{"compound": "gaseous Cu(nacnac)(PH3)", "system": "name: (N,N'-dimethyl-2,4-pentanediiminato)(phosphine)copper", "method": "ωB97X-D3(BJ)", "zero-point vibrational energy [eV]": 6.049}
{"compound": "gaseous CH2FCH=CH2⁺", "system": "doublet, cation of: 3-fluoropropene", "method": "ωB97X-D3(BJ)", "zero-point vibrational energy [eV]": 1.912}
{"compound": "gaseous SiH(NHtBu)⁺", "system": "doublet, cation of: (tert-butylamido)hydridosilicon", "method": "ωB97X-D3(BJ)", "zero-point vibrational energy [eV]": 3.995}
{"compound": "gaseous SiH3(OCH2CF3)⁻", "system": "doublet, anion of: (2,2,2-trifluoroethoxy)silane", "method": "ωB97X-D3(BJ)", "remark": "the ion is at best metastable", "zero-point vibrational energy [eV]": 1.881}
{"compound": "gaseous WCl5(NHMe)⁺", "system": "doublet, cation of: pentachloro(methylamido)tungsten", "method": "ωB97X-D3(BJ)", "remark": "the ion is at best metastable", "zero-point vibrational energy [eV]": 1.655}
{"compound": "gaseous VI3⁻", "system": "quartet, anion of: vanadium triiodide", "method": "ωB97X-D3(BJ)", "zero-point vibrational energy [eV]": 0.052}
{"compound": "gaseous BEt", "system": "name: ethylboron", "method": "ωB97X-D3(BJ)", "zero-point vibrational energy [eV]": 1.768, "lowest harmonic wavenumber ν̃_min [1/cm]": 165, "harmonic wavenumber of the highest-frequency mode [1/cm]": 3149}
{"compound": "gaseous InMe2(acac)⁻", "system": "doublet, anion of: (acetylacetonato)dimethylindium", "method": "ωB97X-D3(BJ)", "zero-point vibrational energy [eV]": 4.902}
{"compound": "gaseous MoFCl3⁻", "system": "quartet, anion of: trichlorofluoromolybdenum", "method": "ωB97X-D3(BJ)", "zero-point vibrational energy [eV]": 0.132, "lowest harmonic wavenumber ν̃_min [1/cm]": 68, "harmonic wavenumber of the highest-frequency mode [1/cm]": 624}
{"compound": "gaseous Mo(O2CH)2", "system": "name: bis(formato)molybdenum", "method": "ωB97X-D3(BJ)", "zero-point vibrational energy [eV]": 1.307}
{"compound": "gaseous CuCp(py)⁻", "system": "doublet, anion of: (cyclopentadienyl)(pyridine)copper", "method": "ωB97X-D3(BJ)", "zero-point vibrational energy [eV]": 4.600}
{"compound": "gaseous FeI⁻", "system": "quintet, anion of: iron monoiodide", "method": "ωB97X-D3(BJ)", "zero-point vibrational energy [eV]": 0.011, "harmonic frequency [1/cm]": 177}